{"formula": "zincblende CdS", "sg": "F-43m, cubic", "case": "Sr on the Cd site, sublattice concentration 1/16", "xc": "DFT (PBEsol)", "lattice constant a [Å]": 5.869, "mean distance from the doped site to its 4 nearest neighbours [Å]": 2.800, "change in volume per atom [%]": 2.295}
{"formula": "orthorhombic NbW2", "sg": "Cmmm, orthorhombic", "case": "(100) surface plane, 9.5-Å-thick slab", "xc": "DFT (PBEsol)", "work function [eV]": 4.3}
{"formula": "Ba2TiMnSe6", "sg": "P-3m1", "xc": "SevenNet-0 (machine-learned potential)", "remark": "not the ground state", "volume [Å³ per atom]": 27}
{"formula": "tetragonal SrRuPF", "sg": "P4/nmm, tetragonal", "case": "(100) surface plane, 4.0-Å-thick slab", "xc": "r2SCAN+SOC", "ionization energy [eV]": 4.0}
{"formula": "monoclinic Zn5SSe2Te2", "sg": "Cm, monoclinic", "case": "(010) surface plane, 8.2-Å-thick slab", "xc": "r2SCAN meta-GGA", "ionization energy [eV]": 5.8}
{"formula": "TaW2MoAs6", "sg": "Cm", "xc": "DFT (PBEsol)", "density of states within about 0.4 eV of the Fermi level [states/eV per atom]": 0.413}
{"formula": "tetragonal Pb5SSe3Te", "sg": "I4mm, tetragonal", "case": "(100) surface plane, 4.3-Å-thick slab", "xc": "r2SCAN meta-GGA", "surface energy [J/m²]": 0.2}
{"formula": "α-PbO2-type GeO2", "case": "P on the Ge site, sublattice concentration 1/8", "xc": "DFT (PBEsol)", "substitution energy [eV]": 1.4}